Calculated properties

Calculations on a free-standing 1.77 nm thick (110) film of Cu (Fm-3m) (14 atomic layers, 300 K, current along [1-10]) with RPBE on rescaled r2SCAN geometries (remark: not checked against measurements) yield a ballistic conductance per width of 26.5 G₀/nm, a ballistic conductance per cross-sectional area of 1.13 ×10¹⁵ S/m², a ratio to the bulk's ballistic conductance per area of 1.01 and a ratio to the bulk's conductivity (at the same constant relaxation time) of 0.956. With PBEsol on rescaled r2SCAN geometries, we obtain for a substrate-free layer, 4.04 nm thick, parallel to the (100) plane of iridium (Ir) (Fm$\bar{3}$m, cubic) (21 atomic layers, 300 K, current along [001]) (remark: not checked against measurements; a lower magnetic state may have been missed) a ballistic conductance per width of 92.4 G₀/nm, a ballistic conductance per cross-sectional area of 1.78 ×10¹⁵ S/m², a ratio to the bulk's ballistic conductance per area of 0.864 and a ratio to the bulk's conductivity (at the same constant relaxation time) of 0.731. With PBEsol + non-self-consistent spin-orbit coupling on rescaled r2SCAN geometries, we obtain for a substrate-free layer, 0.64 nm thick, parallel to the (001) plane of rhodium silicide (RhSi) (Pnma, orthorhombic) (8 atomic layers, both faces Si-terminated and cut 0.93 Å above the next Rh layer, 300 K, current along [100]) (remark: not checked against measurements) a ballistic conductance per width of 2.63 G₀/nm, a ballistic conductance per cross-sectional area of 0.321 ×10¹⁵ S/m², a ratio to the bulk's ballistic conductance per area of 2.72 and a ratio to the bulk's conductivity (at the same constant relaxation time) of 4.29. Calculations on a substrate-free layer, 1.06 nm thick, parallel to the (110) plane of AlIr (Pm$\bar{3}$m, cubic) (5 atomic layers, 300 K, current along [1-10]) with RPBE on rescaled r2SCAN geometries (remark: not checked against measurements) yield a ballistic conductance per width of 7.30 G₀/nm, a ballistic conductance per cross-sectional area of 0.528 ×10¹⁵ S/m², a ratio to the bulk's ballistic conductance per area of 1.64 and a ratio to the bulk's conductivity (at the same constant relaxation time) of 1.37. Calculations on a substrate-free layer, 1.02 nm thick, parallel to the (100) plane of scandium trialuminide (Al$_3$Sc) (Pm$\bar{3}$m, cubic) (5 atomic layers, both faces Al-terminated, 300 K, current along [011]) with PBEsol on rescaled r2SCAN geometries (remark: not checked against measurements) yield a ballistic conductance per width (Fermi level shifted by -0.2 eV) of 6.82 G₀/nm, a ballistic conductance per width (Fermi level shifted by -0.1 eV) of 5.89 G₀/nm, a ballistic conductance per width (Fermi level shifted by +0.1 eV) of 8.31 G₀/nm and a ballistic conductance per width (Fermi level shifted by +0.2 eV) of 8.92 G₀/nm. Calculations on a substrate-free layer, 0.44 nm thick, parallel to the (11$\bar{2}$0) plane of tungsten carbide (WC) (P$\bar{6}$m2, hexagonal) (3 atomic layers, 300 K, current along [0001]) with r2SCAN meta-GGA (remark: not checked against measurements; magnetic here, unlike the bulk, perhaps spuriously; functionals differ widely on its moments; another spin state competes) yield a ballistic conductance per width (Fermi level shifted by -0.2 eV) of 6.00 G₀/nm, a ballistic conductance per width (Fermi level shifted by -0.1 eV) of 6.07 G₀/nm, a ballistic conductance per width (Fermi level shifted by +0.1 eV) of 6.12 G₀/nm and a ballistic conductance per width (Fermi level shifted by +0.2 eV) of 6.02 G₀/nm. With PBEsol on rescaled r2SCAN geometries, we obtain for a substrate-free layer, 0.44 nm thick, parallel to the (100) plane of ruthenium monosilicide (RuSi) (Pm$\bar{3}$m, cubic) (3 atomic layers, both faces Si-terminated, 300 K, current along [011]) (remark: not checked against measurements) a ballistic conductance per width (Fermi level shifted by -0.2 eV) of 4.48 G₀/nm, a ballistic conductance per width (Fermi level shifted by -0.1 eV) of 4.68 G₀/nm, a ballistic conductance per width (Fermi level shifted by +0.1 eV) of 5.51 G₀/nm and a ballistic conductance per width (Fermi level shifted by +0.2 eV) of 6.10 G₀/nm. With RPBE on rescaled r2SCAN geometries, we obtain for a substrate-free layer, 0.8 nm thick, parallel to the (100) plane of copper dialuminide (CuAl$_2$) (I4/mcm, tetragonal) (8 atomic layers, both faces Al-terminated and cut 1.09 Å above the next Al layer, 300 K, current along [001]) (remark: not checked against measurements) a ballistic conductance per width (Fermi level shifted by -0.2 eV) of 8.93 G₀/nm, a ballistic conductance per width (Fermi level shifted by -0.1 eV) of 8.77 G₀/nm, a ballistic conductance per width (Fermi level shifted by +0.1 eV) of 8.43 G₀/nm and a ballistic conductance per width (Fermi level shifted by +0.2 eV) of 8.99 G₀/nm. With r2SCAN meta-GGA, we obtain for a substrate-free layer, 2.28 nm thick, parallel to the (001) plane of tantalum phosphide (TaP) (I4$_1$md, tetragonal) (16 atomic layers, unlike faces with the top one Ta-terminated, 300 K, current along the less conductive in-plane <100> axis) (remark: not checked against measurements; magnetic here, unlike the bulk, perhaps spuriously; functionals differ widely on its moments) a ballistic conductance per width of 7.21 G₀/nm, a ballistic conductance per cross-sectional area of 0.245 ×10¹⁵ S/m², a ratio to the bulk's ballistic conductance per area of 4.80, a ratio to the bulk's conductivity (at the same constant relaxation time) of 3.33 and a share of the ballistic conductance in the majority spin channel of 51 %. Calculations on a substrate-free layer, 4.05 nm thick, parallel to the (110) plane of nickel monoaluminide (NiAl) (Pm$\bar{3}$m, cubic) (20 atomic layers, 300 K, current along [001]) with r2SCAN meta-GGA (remark: not checked against measurements) yield a ballistic conductance per width (Fermi level shifted by -0.2 eV) of 49.2 G₀/nm, a ballistic conductance per width (Fermi level shifted by -0.1 eV) of 48.8 G₀/nm, a ballistic conductance per width (Fermi level shifted by +0.1 eV) of 47.3 G₀/nm and a ballistic conductance per width (Fermi level shifted by +0.2 eV) of 45.9 G₀/nm. Calculations on a substrate-free layer, 2.94 nm thick, parallel to the (100) plane of platinum (Pt) (Fm$\bar{3}$m, cubic) (15 atomic layers, 300 K, current along [001]) with RPBE on rescaled PBEsol geometries (remark: not checked against measurements) yield a ballistic conductance per width (Fermi level shifted by -0.2 eV) of 68.5 G₀/nm, a ballistic conductance per width (Fermi level shifted by -0.1 eV) of 68.0 G₀/nm, a ballistic conductance per width (Fermi level shifted by +0.1 eV) of 53.0 G₀/nm and a ballistic conductance per width (Fermi level shifted by +0.2 eV) of 45.0 G₀/nm. Calculations on a substrate-free layer, 1.47 nm thick, parallel to the (110) plane of rhodium aluminide (RhAl) (Pm$\bar{3}$m, cubic) (7 atomic layers, 300 K, current along [001]) with PBEsol on rescaled r2SCAN geometries (remark: not checked against measurements) yield a ballistic conductance per width of 11.2 G₀/nm, a ballistic conductance per cross-sectional area of 0.588 ×10¹⁵ S/m², a ratio to the bulk's ballistic conductance per area of 1.22 and a ratio to the bulk's conductivity (at the same constant relaxation time) of 1.05. With PBEsol on rescaled r2SCAN geometries, we obtain for a substrate-free layer, 0.49 nm thick, parallel to the (11$\bar{2}$0) plane of molybdenum phosphide (MoP) (P$\bar{6}$m2, hexagonal) (3 atomic layers, 300 K, current along [1-100]) (remark: not checked against measurements) a ballistic conductance per width of 2.35 G₀/nm, a ballistic conductance per cross-sectional area of 0.378 ×10¹⁵ S/m², a ratio to the bulk's ballistic conductance per area of 0.610 and a ratio to the bulk's conductivity (at the same constant relaxation time) of 0.358. Calculations on a substrate-free layer, 0.82 nm thick, parallel to the (111) plane of cobalt disilicide (CoSi$_2$) (Fm$\bar{3}$m, cubic) (8 atomic layers, both faces Si-terminated and cut 1.53 Å above the next Si layer, 300 K, current along [10-1]) with RPBE on rescaled r2SCAN geometries (remark: not checked against measurements) yield a ballistic conductance per width (Fermi level shifted by -0.2 eV) of 7.98 G₀/nm, a ballistic conductance per width (Fermi level shifted by -0.1 eV) of 7.12 G₀/nm, a ballistic conductance per width (Fermi level shifted by +0.1 eV) of 6.43 G₀/nm and a ballistic conductance per width (Fermi level shifted by +0.2 eV) of 6.90 G₀/nm. With PBEsol + non-self-consistent spin-orbit coupling on rescaled r2SCAN geometries, we obtain for a substrate-free layer, 1.13 nm thick, parallel to the (111) plane of AlPt (P2$_1$3, cubic) (16 atomic layers, unlike faces with the top one Pt-terminated and cut 0.87 Å above the next Al layer, 300 K, current along [1-21]) (remark: not checked against measurements) a ballistic conductance per width of 2.96 G₀/nm, a ballistic conductance per cross-sectional area of 0.204 ×10¹⁵ S/m², a ratio to the bulk's ballistic conductance per area of 1.01 and a ratio to the bulk's conductivity (at the same constant relaxation time) of 0.570. Calculations on a free-standing 2.98 nm thick (001) film of TiSi2 (Fddd) (with a the shortest axis and c the longest, 14 atomic layers, 300 K, current along [1-10]) with RPBE on rescaled r2SCAN geometries (remark: not checked against measurements) yield a ballistic conductance per width of 18.2 G₀/nm, a ballistic conductance per cross-sectional area of 0.469 ×10¹⁵ S/m², a ratio to the bulk's ballistic conductance per area of 0.765 and a ratio to the bulk's conductivity (at the same constant relaxation time) of 0.561. With DFT (PBEsol), we obtain for a substrate-free layer, 0.49 nm thick, parallel to the (110) plane of cobalt (Co) (Fm$\bar{3}$m, cubic) (4 atomic layers, 300 K, current along [001]) (remark: not checked against measurements) a ballistic conductance per width (Fermi level shifted by -0.2 eV) of 9.05 G₀/nm, a ballistic conductance per width (Fermi level shifted by -0.1 eV) of 9.31 G₀/nm, a ballistic conductance per width (Fermi level shifted by +0.1 eV) of 8.67 G₀/nm and a ballistic conductance per width (Fermi level shifted by +0.2 eV) of 9.65 G₀/nm. With PBEsol + non-self-consistent spin-orbit coupling on rescaled r2SCAN geometries, we obtain for a substrate-free layer, 2.98 nm thick, parallel to the (100) plane of tantalum (Ta) (Im$\bar{3}$m, cubic) (18 atomic layers, 300 K, current along [001]) (remark: not checked against measurements) a ballistic conductance per width of 53.1 G₀/nm, a ballistic conductance per cross-sectional area of 1.39 ×10¹⁵ S/m², a ratio to the bulk's ballistic conductance per area of 0.747 and a ratio to the bulk's conductivity (at the same constant relaxation time) of 0.633. Calculations on a substrate-free layer, 1.81 nm thick, parallel to the (110) plane of molybdenum disilicide (MoSi$_2$) (I4/mmm, tetragonal) (8 atomic layers, 300 K, current along [1-10]) with PBEsol + non-self-consistent spin-orbit coupling on rescaled r2SCAN geometries (remark: not checked against measurements) yield a ballistic conductance per width of 6.97 G₀/nm, a ballistic conductance per cross-sectional area of 0.299 ×10¹⁵ S/m², a ratio to the bulk's ballistic conductance per area of 2.47 and a ratio to the bulk's conductivity (at the same constant relaxation time) of 1.44. Calculations on a substrate-free layer, 0.69 nm thick, parallel to the (111) plane of aluminum (Al) (Fm$\bar{3}$m, cubic) (3 atomic layers, with 7.3 H atoms/nm² adsorbed in an ordered layer on the top face, 300 K, current along [1-21]) with RPBE on rescaled r2SCAN geometries (remark: not checked against measurements) yield a ballistic conductance per width of 7.80 G₀/nm, a ballistic conductance per cross-sectional area of 0.859 ×10¹⁵ S/m², a ratio to the bulk's ballistic conductance per area of 0.580, a ratio to the bulk's conductivity (at the same constant relaxation time) of 0.363 and a ratio to the clean film's ballistic conductance (along the same crystal direction) of 0.717. Calculations on a substrate-free layer, 0.45 nm thick, parallel to the (110) plane of tungsten (W) (Im$\bar{3}$m, cubic) (2 atomic layers, 300 K, current along [1-1-1]) with r2SCAN meta-GGA (remark: not checked against measurements) yield a ballistic conductance per width of 8.29 G₀/nm, a ballistic conductance per cross-sectional area of 1.43 ×10¹⁵ S/m², a ratio to the bulk's ballistic conductance per area of 1.72 and a ratio to the bulk's conductivity (at the same constant relaxation time) of 1.28. With RPBE on rescaled r2SCAN geometries, we obtain for a substrate-free layer, 0.37 nm thick, parallel to the (111) plane of titanium nitride (TiN) (Fm$\bar{3}$m, cubic) (3 atomic layers, both faces Ti-terminated, 300 K, current along [10-1]) (remark: not checked against measurements) a ballistic conductance per width of 5.66 G₀/nm, a ballistic conductance per cross-sectional area of 1.18 ×10¹⁵ S/m², a ratio to the bulk's ballistic conductance per area of 0.963, a ratio to the bulk's conductivity (at the same constant relaxation time) of 0.355 and a share of the ballistic conductance in the better-conducting spin channel of 50 %. With r2SCAN meta-GGA, we obtain for a free-standing 1.1 nm thick (111) film of Rh (Fm-3m) (5 atomic layers, with 8 H atoms/nm² adsorbed in an ordered layer on the top face, 300 K, current along [1-21]) (remark: not checked against measurements; magnetic here, unlike the bulk, perhaps spuriously; functionals differ widely on its moments) a ballistic conductance per width (Fermi level shifted by -0.2 eV) of 24.8 G₀/nm, a ballistic conductance per width (Fermi level shifted by -0.1 eV) of 23.9 G₀/nm, a ballistic conductance per width (Fermi level shifted by +0.1 eV) of 23.4 G₀/nm and a ballistic conductance per width (Fermi level shifted by +0.2 eV) of 22.9 G₀/nm. Calculations on a substrate-free layer, 3 nm thick, parallel to the (010) plane of nickel monosilicide (NiSi) (Pnma, orthorhombic) (18 atomic layers, 300 K, current along [100]) with PBEsol on rescaled r2SCAN geometries (remark: not checked against measurements) yield a ballistic conductance per width of 22.3 G₀/nm, a ballistic conductance per cross-sectional area of 0.578 ×10¹⁵ S/m², a ratio to the bulk's ballistic conductance per area of 0.883 and a ratio to the bulk's conductivity (at the same constant relaxation time) of 0.711.